We ran transition-state theory on CCSD(T)//ωB97M-V on the gas-phase reaction NiCl2 + H2 → NiHCl + HCl (remark: not checked against measurements; the saddle lies below the separated products; the program warned about an electronic state; a large T1 diagnostic; oxidative addition wasn't searched) and found that its log10 of the rate per molecule in s⁻¹ under 100 Pa of the co-reactant (200 °C) is -7.7, its log10 of the rate per molecule in s⁻¹ under 100 Pa of the co-reactant (300 °C) is -5.4 and its log10 of the rate per molecule in s⁻¹ under 100 Pa of the co-reactant (400 °C) is -3.7.